{"compound": "Ba2MgAg3Sn4 intermetallic", "space_group": "#115", "method": "optB88-vdW", "remark": "doubtful: it includes the strain energy of another functional's geometry", "enthalpy of formation [eV/atom]": -0.46}
{"compound": "Zr4Pd4Cu4Ga2AlIn", "space_group": "#121", "method": "PBEsol", "enthalpy of formation [eV/atom]": -0.58}